* SnZnCa<sub>2</sub>(010) slab (Amm2), 8.7 Å film: PBE calculated bandgap energy 0.00 eV
* Al<sub>3</sub>P<sub>2</sub>As (Imm2): LAK calculated bandgap energy 2.20 eV
* AlGa<sub>3</sub>In<sub>2</sub>Sb<sub>6</sub> (Cm): PW91 calculated bandgap energy 0.00 eV
* SiO<sub>2</sub>(100) slab (P2<sub>1</sub>), 4.4 Å film: HSE06@PBE calculated bandgap energy 7.36 eV; vs observed: bulk SiO2 (phase not stated): band gap = 9.0 eV (300 K)